Computed values

Task: estimate the HSE06 on r2SCAN geometries result for an O atom (bonded to 1 Ga and 3 Zn; 3.35 Å from the defect) at an O vacancy (charge +2; the missing O was bonded to 3 In and 1 Zn; nearest metals In at 2.2 Å, In at 2.4 Å, Zn at 2.5 Å, In at 2.5 Å and Zn at 3.1 Å) in amorphous InGaZnO4 (remark: such values missed their lab check; a learned potential made the glass).
Answer: ¹⁷O quadrupole coupling C_Q (eQV_zz/h) -2.56 MHz

Task: estimate the RPBE + transition-state theory with r2SCAN vibrations result for an adatom of aluminum on the Al-terminated (112) facet of the I4/mmm phase of Al4Ca (most stable termination, unreconstructed) (remark: the same calculation in r2SCAN missed its lab check on pure metals' adatoms).
Answer: log10[Dd (cm²/s)] across [-110] at T = 300 °C -8.2, log10(δD_s / cm³ s⁻¹) at 100 °C across [-110], stoichiometric crystal -26.1, log10(δD_s / cm³ s⁻¹) at 300 °C across [-110], stoichiometric crystal -20.4 and log10(δD_s / cm³ s⁻¹) at 400 °C across [-110], stoichiometric crystal -18.8

Task: estimate the HSE06 on r2SCAN+rVV10 geometries result for a free-standing (112) film of 8 cation layers cut from tetragonal (P42/nmc) HfO2 (indexed on a 3.6 × 3.6 × 5.2 Å cell, with 3 × (O replaced by NH) on each face per 36 Å² cell) (remark: not checked against measurements).
Answer: surface energy (mean of both faces, relative to the crystal and free NH3 and H2O at 0 K) 2.65 J/m^2, E_form referenced to monoclinic P21/c bulk and free molecular NH3 and H2O at 0 K 905.1 meV per cation, E_rel of the parent crystal (reference: bulk monoclinic P21/c) 154.7 meV per cation and substitution energy relative to the clean slab, per O replaced by NH, with NH3 as reactant and H2O as by-product (negative if exothermic) 0.725 eV

Task: estimate the r2SCAN+rVV10 result for amorphous Al2O3 bearing 7.2 OH per nm², with adsorbed H2 (not dissociated, surface concentration 0.90E14 cm-2) (remark: one small patch, and a learned potential made the glass; the surface is metastable, as it has a lower form).
Answer: distortion energy of the surface on adsorption 0.00 eV, molecular deformation energy on adsorption 0.00 eV, adsorbate-slab interaction energy, excluding deformation energies -0.13 eV, dispersion component of the adsorption energy from the nonlocal correlation functional -0.07 eV, zero-point energy change upon adsorption (ΔZPE) 0.08 eV and highest harmonic vibrational frequency of the adsorbate 4297 cm⁻¹

Task: estimate the ωB97M-V//ωB97X-D3(BJ) result for the reactant complex of the gas-phase oxidative addition Rh(acac) + SiH2Cl2 → RhH(SiHCl2)(acac) (triplet; acac: acetylacetonate) (remark: not checked against measurements; a ground state's spin is unsure).
Answer: ΔH_298 with respect to the isolated reactants -70.5 kJ mol⁻¹

Task: estimate the rev-vdW-DF2 result for atomic H surface species on the Si-terminated (111) face of CoSi2.
Answer: total net Bader charge summed over the adsorbate atoms -0.40 e, adsorbate-induced work function change, one adsorbate per 1.12 nm² -0.07 eV and highest harmonic wavenumber of the adsorbate 1497 cm⁻¹

Q: What does ωB97M-V//PBE0-D3(BJ) give for the gas-phase reaction Hf(NH2)2(NMe2)2 → Hf(NH2)2(NMe2) + NMe2 (remark: not checked against measurements)?
A: The bond dissociation enthalpy at 298 K is 388.7 kJ mol⁻¹, the G(products) − G(reactants) at 298 K and 1 bar is 333 kJ mol⁻¹, the G(products) − G(reactants) at 500 K and 1 bar is 296 kJ mol⁻¹ and the G(products) − G(reactants) at 700 K and 1 bar is 259 kJ mol⁻¹.

Task: estimate the ωB97M-V/C-PCM//B3LYP-D4 result for the aqueous cleavage of the Si-O bond of Si(OSiH3)F2-OSiH3 (a cluster model of SiO2) by H3PO4 (3 further explicit waters, etchant at 1 mol/L, associative path) (remark: this method missed its lab check; the change with temperature is unreliable).
Answer: log10 of the Eyring rate constant per bond (s⁻¹) at 80 °C and 1 M etchant 2.0 and log10 of the Eyring rate constant per bond (s⁻¹) at 160 °C and 1 M etchant 2.0

Task: estimate the ωB97M-V//ωB97X-D3(BJ) result for the gas-phase dissociative ionization e⁻ + (SiH2O)3 → H5O3Si3⁺ (SMILES O1[SiH]O[SiH2]O[SiH2]1) + H + 2 e⁻ (parent molecule: cyclotrisiloxane) (remark: not checked against measurements).
Answer: thermochemical threshold at 0 K 10.66 eV

Task: estimate the harmonic transition-state theory on r2SCAN+rVV10//rev-vdW-DF2 result for the reaction CH3C(CH2)O* → CH3CCH2* + O* on Mo(110) (remark: the same calculation in rev-vdW-DF2 missed its lab check on barriers).
Answer: log10 of the forward rate constant in s⁻¹ at 200 °C 7.0, log10 of the forward rate constant in s⁻¹ at 300 °C 8.1, log10 of the forward rate constant in s⁻¹ at 400 °C 8.9 and 300 °C reverse rate constant per site at unit coverages, log10(k/s⁻¹) -7.2

Task: estimate the hybrid DFT (HSE06) result for the F interstitial paired with a C-on-O substitution in α-quartz silica in No. 154 (lowest-energy structure taken separately for each charge) (remark: not checked against measurements).
Answer: relaxation volume in charge state 0 18.1 Å^3

Q: What does transition-state theory on RPBE//r2SCAN+rVV10 give for the reaction AsH3(g) → AsH2* + H* (dissociative adsorption) at the two atoms of one dimer (bare Si and bare Si) on clean strained-Si (001) surface (2×1, +3.0% in-plane strain) (surface supercell of 2.51 nm²) (remark: r2SCAN+rVV10 missed its lab check on barriers)?
A: The log k (base 10, s⁻¹) referenced to the adsorbed state, T = 800 °C is 10.7 and the log k (base 10, s⁻¹) referenced to the adsorbed state, T = 1000 °C is 11.0.